{"formula": "ordered Zr0.8Ti0.2C(110) surface", "sg": "I4/mmm", "case": "9.2 Å thin film", "xc": "HISS", "density of electronic states g(E) within roughly 0.2 eV on either side of the Fermi level [states/eV per atom]": 0.077}
{"formula": "Mo3VSe7Te", "sg": "Cm", "case": "sheet, layer number N = 1", "xc": "r2SCAN+D3(BJ)-ATM", "density of electronic states g(E) within roughly 0.2 eV on either side of the Fermi level [states/eV per atom]": 0.487}
{"formula": "Mg7Pd2Ag(11-20) surface", "sg": "P3m1", "case": "9.2 Å thin film", "xc": "vdW-DF-C09", "remark": "doubtful", "density of electronic states g(E) within roughly 0.2 eV on either side of the Fermi level [states/eV per atom]": 0.405}
{"formula": "Ru2CoNiGe4", "sg": "Cm", "xc": "BEEF-vdW", "density of electronic states g(E) within roughly 0.2 eV on either side of the Fermi level [states/eV per atom]": 0.488}
{"formula": "Pd4Ni5(110) surface", "sg": "I4/mmm", "case": "11.0 Å thin film", "xc": "HSE06 hybrid DFT", "remark": "doubtful: the run may have ended in a false, metastable or unconverged electronic or spin state", "density of electronic states g(E) within roughly 0.2 eV on either side of the Fermi level [states/eV per atom]": 0.296, "spin polarization near the Fermi level [%]": -26.50, "largest on-site spin moment [μB]": 1.329}
{"formula": "NbMoS4", "sg": "Cm", "case": "sheet, layer number N = 1", "xc": "r2SCAN+rVV10", "density of electronic states g(E) within roughly 0.2 eV on either side of the Fermi level [states/eV per atom]": 0.452}
{"formula": "Ca2ScCu9", "sg": "C2/m", "case": "(100) surface, 8.2 Å film", "xc": "r2SCAN+D3(BJ)-ATM", "density of electronic states g(E) within roughly 0.2 eV on either side of the Fermi level [states/eV per atom]": 0.474}
{"formula": "O3-LiMoO2(10-10) surface", "case": "6.4 Å thin film", "xc": "BEEF-vdW", "density of electronic states g(E) within roughly 0.2 eV on either side of the Fermi level [states/eV per atom]": 0.392}
{"formula": "TaRh5Ga4(110) surface", "sg": "P4/mmm", "case": "8.3 Å thin film", "xc": "HSE06 hybrid DFT", "density of electronic states g(E) within roughly 0.2 eV on either side of the Fermi level [states/eV per atom]": 0.322}
{"formula": "Mo2RuNi(100) surface", "sg": "I4/mmm", "case": "3.8 Å thin film", "xc": "rMS-RPBEl", "remark": "doubtful", "density of electronic states g(E) within roughly 0.2 eV on either side of the Fermi level [states/eV per atom]": 0.997}
{"formula": "MgAgF4(001) surface", "sg": "P2_1/c", "case": "5.4 Å thin film", "xc": "r2SCAN meta-GGA", "density of electronic states g(E) within roughly 0.2 eV on either side of the Fermi level [states/eV per atom]": 0.794}
{"formula": "CuAl5", "case": "(110) film, film thickness ~9 Å, {111}-oriented with respect to the parent cubic axes, In in place of the outermost Al", "xc": "HSEsol", "remark": "doubtful", "density of electronic states g(E) within roughly 0.2 eV on either side of the Fermi level [states/eV per atom]": 0.309}
{"formula": "Hf6Sb2As", "case": "(10-10) film, ≈13-Å-thick layer with the outermost Hf substituted by Zr, indices in the ordered crystal's lattice basis", "xc": "r2SCAN meta-GGA", "density of electronic states g(E) within roughly 0.2 eV on either side of the Fermi level [states/eV per atom]": 0.669}
{"formula": "Rh3Al4", "sg": "R-3m", "case": "(0001) surface, 6.7 Å film", "xc": "SCAN+rVV10", "density of electronic states g(E) within roughly 0.2 eV on either side of the Fermi level [states/eV per atom]": 0.484}
{"formula": "TaV3Te8", "sg": "R-3m", "case": "sheet, thickness of 2 layers", "xc": "TM", "density of electronic states g(E) within roughly 0.2 eV on either side of the Fermi level [states/eV per atom]": 0.422, "spin polarization near the Fermi level [%]": 23.71, "largest on-site spin moment [μB]": 1.452}
{"formula": "Ti3Au5(110) surface", "sg": "P4/mmm", "case": "7.2 Å thin film", "xc": "HISS", "density of electronic states g(E) within roughly 0.2 eV on either side of the Fermi level [states/eV per atom]": 0.255, "spin polarization near the Fermi level [%]": -6.28, "largest on-site spin moment [μB]": 1.535}